{"formula": "InGaZnO₄:Sb (R3m, 11.1% substitution on the Zn site, [Sb] = 1.4×10²¹ cm⁻³)", "case": "crystal with Ga and Zn in separate layers, periodic array of neutral dopants, at the undoped r2SCAN lattice, site symmetry m, no spin-orbit coupling", "xc": "TASK on r2SCAN geometries", "remark": "not checked against measurements; another form is close in energy, and other methods may prefer it", "calculated Sb s gap-level centroid, E − E_VBM [eV]": 1.45, "calculated onset of the Sb s impurity band in the band gap, measured from the valence band top [eV]": 1.19, "calculated energy of the top of the Sb s gap level above Ev [eV]": 1.52, "occupancy of the Sb s gap level [%]": 100, "share on Sb of the Sb s level in the gap [%]": 30}